CuAlSeS [Cc, #9] by r2SCAN => hydrogenic donor ionization energy ED 39.8 meV, effective donor Bohr radius aD 21.5 Å, static dielectric constant for point-charge screening 8.4
Ca₃SnSe₄ [P4/mmm, #123] by r2SCAN+rVV10 => hydrogenic donor ionization energy ED 0.6 meV, effective donor Bohr radius aD 153.6 Å, static dielectric constant for point-charge screening 80.3
MgZn3Te4 [I-42m] by r2SCAN+rVV10 => hydrogenic donor ionization energy ED 22.1 meV, effective donor Bohr radius aD 34.2 Å, static dielectric constant for point-charge screening 9.5
Mg₄CdS₅ [I4̄m2, #119] by r2SCAN => hydrogenic donor ionization energy ED 100.1 meV, effective donor Bohr radius aD 10.8 Å, static dielectric constant for point-charge screening 6.7